Simulation summary

Within hybrid DFT (HSE06), IrP2 (space group #14) is found to have an optical transition energy (median) of 5.411 eV.